Computed values

| crystal | space group | case | theory | remark | substitution energy [eV] |
|---|---|---|---|---|---|
| ZrSSe | - | phosphorus dopant on a sulfur site in a sheet, 1 of 12 replaced | r²SCAN | doubtful | 2.66 |
| W$_{2}$S$_{3}$Se | P3m1 | iodine dopant on a selenium site, 1 of 4 replaced | MACE-MPA-0 (machine-learned potential) | doubtful: it includes the strain energy of another functional's geometry | 1.39 |
| δ-molybdenum mononitride | P6$_{3}$mc | bismuth dopant on a molybdenum site (site 2 of 2), 1 of 16 replaced | PBEsol | - | 6.61 |
| WMoS$_{4}$ | P$\bar{6}$m2 | indium dopant on a molybdenum site, 1 of 4 replaced | LDA | doubtful: it includes the strain energy of another functional's geometry | 5.85 |
| HfZr$_{2}$TaS$_{8}$ | - | lutetium dopant on a zirconium site (site 1 of 2) in a sheet, 1 of 4 replaced | PBE | doubtful: it includes the strain energy of another functional's geometry | -0.48 |
| NaSnN | P63mc | Sb substituting for Sn, 1 in 8 | PBE+D3 | doubtful: it includes the strain energy of another functional's geometry | 0.95 |
| Pb$_{7}$S$_{5}$Te$_{2}$ | P$\bar{1}$ | copper dopant on a lead site (next to 5 S and 1 Te), 1 of 14 replaced | PBEsol | - | 1.54 |
| Al$_{3}$S$_{4}$ | I4$_{1}$/amd | lead dopant on an aluminum site (6-fold site), 1 of 12 replaced | PBE | doubtful: it includes the strain energy of another functional's geometry | 1.61 |
| chalcopyrite MgSiAs2 | I-42d | P substituting for As, 1 in 16 | vdW-DF2 | doubtful: it includes the strain energy of another functional's geometry | -0.30 |
| NaLiNb$_{2}$O$_{6}$ | R3 | hydrogen dopant on an oxygen site (4-fold site), 1 of 24 replaced | SevenNet-0+D3(BJ) (machine-learned potential) | - | 3.54 |
| Ga$_{2}$SeS | P$\bar{6}$m2 | arsenic dopant on a selenium site, 1 of 8 replaced | LDA | doubtful: it includes the strain energy of another functional's geometry | 1.55 |
| α-Ti | P63/mmc | Zr substituting for Ti, 1 in 36 | PBEsol | - | 0.22 |
| InGa$_{3}$Se$_{3}$S | P3m1 | cadmium dopant on an indium site, 1 of 4 replaced | PBE+D3 | doubtful: it includes the strain energy of another functional's geometry | 0.81 |
| aluminum orthoniobate (AlNbO$_{4}$) | Pbcn | mercury dopant on an aluminum site, 1 of 8 replaced | r²SCAN | doubtful | 10.15 |
| NiAs-type NiTe | P63/mmc | Cu substituting for Ni, under +0.5% of biaxial strain in the (0001) plane, 1 in 16 | PET-OMat-S (machine-learned potential) | - | 0.37 |
| chalcopyrite cadmium silicon diarsenide | - | indium dopant on a cadmium site, 1 of 8 replaced | PBEsol | - | 0.65 |